Computed values

Within r²SCAN, NiIrGe2 (Pmc21) is found to have a shear modulus of elasticity of 79 GPa and an elastic modulus of 205 GPa. Hf4Bi3Te (Pmmn) was studied in r2SCAN+rVV10, where its shear modulus of elasticity equals 30 GPa and its elastic modulus equals 76 GPa.